Boltzmann equation in PET-MAD, on a structure that the potential relaxed and DFT didn't gives AlGePN4 [I212121] (temperature: 300) a share of the lattice thermal conductivity that is tunnelling between modes at 300 K by the Boltzmann equation in a learned potential of 0.33 %, a share of the heat-carrying phonons' scattering that is by four-phonon collisions at 300 K by the Boltzmann equation in a learned potential of 1.3 %, a free path beyond which half of the heat is carried at 300 K by the Boltzmann equation in a learned potential of 248.3 nm, a lattice thermal conductivity along a at 300 K by the Boltzmann equation in a learned potential of 60.75 W/(m K), a lattice thermal conductivity along b at 300 K by the Boltzmann equation in a learned potential of 64.79 W/(m K) and a lattice thermal conductivity along c at 300 K by the Boltzmann equation in a learned potential of 67.33 W/(m K). r2SCAN meta-GGA predicts that Ag3LaO6 [C2/m] has a formation energy of -1.00 eV/atom. r2SCAN+rVV10 gives a (100)-oriented CdAgRbTe2 surface [Pnma] an ionization potential of 3.27 eV. Meep, on r2SCAN with the gap of HSE06 predicts that Ag2Cd2GaAlTe3Se3 [P1] has a wire-grid extinction ratio at 248 nm of 59.5 dB and a wire-grid transmittance at 248 nm of 40 %. r2SCAN meta-GGA predicts that a (130)-oriented Sn4Pd surface [Ccce] has a work function of 4.32 eV. Boltzmann equation in PET-MAD, on a structure that the potential relaxed and DFT didn't gives La2Pt2O7 [Fd-3m] (temperature: 300) a mean lattice thermal conductivity at 300 K by the Boltzmann equation in a learned potential of 14.26 W/(m K), a lattice thermal conductivity in its best direction at 300 K by the Boltzmann equation in a learned potential of 14.26 W/(m K), a lattice thermal conductivity in its worst direction at 300 K by the Boltzmann equation in a learned potential of 14.26 W/(m K), a ratio of the best direction's lattice thermal conductivity to the worst's at 300 K by the Boltzmann equation in a learned potential of 1.00, a mean lattice thermal conductivity with one isotope of each element at 300 K by the Boltzmann equation in a learned potential of 14.29 W/(m K) and a mean width of the phonons, as a share of their frequency, at 300 K by the Boltzmann equation in a learned potential of 1.23 %. r2SCAN, intrinsic part, bands filled at 300 K gives Bi17As2 [C2/m] a spin Hall conductivity in r2SCAN with the spin along its own flow of 170 ħ/e S/cm and a spin Hall conductivity in r2SCAN of 886 ħ/e S/cm. r2SCAN+rVV10 gives ZrKRbTe3 [C2/m] a magnetic moment of 0.00 μB/atom.